{"formula": "Ge–a-P2O5 interface", "xc": "r²SCAN", "remark": "a learned potential made the glass; this method failed its lab check", "density of the dielectric [g/cm³]": 1.923, "insulator's high-frequency relative permittivity ε_∞": 1.993}
{"formula": "Si–a-Ta0.9Pr0.1O2.4 interface", "xc": "r²SCAN", "remark": "a learned potential made the glass; this method failed its lab check", "density of the dielectric [g/cm³]": 6.926, "insulator's high-frequency relative permittivity ε_∞": 3.963}
{"formula": "1L-MoS2–a-Be0.8Ti0.2O1.2 interface", "xc": "r²SCAN", "remark": "a learned potential made the glass; this method failed its lab check", "density of the dielectric [g/cm³]": 2.652, "insulator's high-frequency relative permittivity ε_∞": 3.164}
{"formula": "Si–a-Mg0.6B0.4O1.2 interface", "xc": "r²SCAN", "remark": "a learned potential made the glass; this method failed its lab check", "density of the dielectric [g/cm³]": 2.448, "insulator's high-frequency relative permittivity ε_∞": 2.427}
{"formula": "amorphous Si0.9Ga0.1O1.42N0.35 on Si", "xc": "r²SCAN", "remark": "a learned potential made the glass; this method failed its lab check", "density of the dielectric [g/cm³]": 2.592, "insulator's high-frequency relative permittivity ε_∞": 2.548}
{"formula": "4H-SiC–a-MgO0.86N0.1 interface", "xc": "r²SCAN", "remark": "a learned potential made the glass", "density of the dielectric [g/cm³]": 2.930, "insulator's high-frequency relative permittivity ε_∞": 3.139}
{"formula": "amorphous MgO on InAlAs2", "xc": "r²SCAN", "remark": "a learned potential made the glass; this method failed its lab check", "density of the dielectric [g/cm³]": 2.906, "insulator's high-frequency relative permittivity ε_∞": 2.899}
{"formula": "4H-SiC–a-Si0.9Ga0.1O1.42N0.35 interface", "xc": "r²SCAN", "remark": "a learned potential made the glass", "density of the dielectric [g/cm³]": 2.592, "insulator's high-frequency relative permittivity ε_∞": 2.548}
{"formula": "amorphous Ta0.8Al0.2O2.3 on GaN", "xc": "r²SCAN", "remark": "a learned potential made the glass", "density of the dielectric [g/cm³]": 6.375, "insulator's high-frequency relative permittivity ε_∞": 3.744}
{"formula": "GaN–a-B0.5Ba0.5O0.91N0.23 interface", "xc": "r²SCAN", "remark": "a learned potential made the glass", "density of the dielectric [g/cm³]": 3.966, "insulator's high-frequency relative permittivity ε_∞": 2.924}
{"formula": "GaN–a-Ta0.8Zr0.2O2.4 interface", "xc": "r²SCAN", "remark": "a learned potential made the glass", "density of the dielectric [g/cm³]": 6.543, "insulator's high-frequency relative permittivity ε_∞": 3.998}
{"formula": "InP–a-P0.9Ta0.1O2.5 interface", "xc": "r²SCAN", "remark": "a learned potential made the glass; this method failed its lab check", "density of the dielectric [g/cm³]": 2.256, "insulator's high-frequency relative permittivity ε_∞": 2.080}
{"formula": "GaAs–a-Si0.8P0.2O2.1 interface", "xc": "r²SCAN", "remark": "a learned potential made the glass; this method failed its lab check", "density of the dielectric [g/cm³]": 2.182, "insulator's high-frequency relative permittivity ε_∞": 2.102}
{"formula": "1L-MoTe2–a-B2O3 interface", "xc": "r²SCAN", "remark": "a learned potential made the glass; this method failed its lab check", "density of the dielectric [g/cm³]": 1.553, "insulator's high-frequency relative permittivity ε_∞": 1.930}
{"formula": "4H-SiC–a-Tb0.6Si0.4O1.7 interface", "xc": "r²SCAN", "remark": "a learned potential made the glass", "density of the dielectric [g/cm³]": 5.755, "insulator's high-frequency relative permittivity ε_∞": 3.105}
{"formula": "Si–a-Lu0.7Ga0.3O1.09N0.27 interface", "xc": "r²SCAN", "remark": "a learned potential made the glass; this method failed its lab check", "density of the dielectric [g/cm³]": 8.385, "insulator's high-frequency relative permittivity ε_∞": 4.072}
{"formula": "Ge–a-Zr0.8Al0.2O1.9 interface", "xc": "r²SCAN", "remark": "a learned potential made the glass; this method failed its lab check", "density of the dielectric [g/cm³]": 4.822, "insulator's high-frequency relative permittivity ε_∞": 4.134}
{"formula": "1L-WS2–a-AlTaO4 interface", "xc": "r²SCAN", "remark": "a learned potential made the glass; this method failed its lab check", "density of the dielectric [g/cm³]": 5.260, "insulator's high-frequency relative permittivity ε_∞": 3.216}
{"formula": "amorphous Hf0.9Si0.1O1.45N0.36 on 4H-SiC", "xc": "r²SCAN", "remark": "a learned potential made the glass", "density of the dielectric [g/cm³]": 8.621, "insulator's high-frequency relative permittivity ε_∞": 4.450}
{"formula": "GaN–a-Ta0.9In0.1O2.4 interface", "xc": "r²SCAN", "remark": "a learned potential made the glass", "density of the dielectric [g/cm³]": 6.808, "insulator's high-frequency relative permittivity ε_∞": 3.933}
{"formula": "4H-SiC–a-Y0.9Ga0.1O1.5 interface", "xc": "r²SCAN", "remark": "a learned potential made the glass", "density of the dielectric [g/cm³]": 4.953, "insulator's high-frequency relative permittivity ε_∞": 3.749}
{"formula": "amorphous P0.7Sc0.3O2.2 on GaN", "xc": "r²SCAN", "remark": "a learned potential made the glass", "density of the dielectric [g/cm³]": 2.296, "insulator's high-frequency relative permittivity ε_∞": 2.339}
{"formula": "1L-WSe2–a-Sc0.6Zr0.4O1.7 interface", "xc": "r²SCAN", "remark": "a learned potential made the glass; this method failed its lab check", "density of the dielectric [g/cm³]": 4.376, "insulator's high-frequency relative permittivity ε_∞": 4.329}
{"formula": "SiGe3–a-Ta0.9Ca0.1O2.35 interface", "xc": "r²SCAN", "remark": "a learned potential made the glass; this method failed its lab check", "density of the dielectric [g/cm³]": 6.526, "insulator's high-frequency relative permittivity ε_∞": 3.741}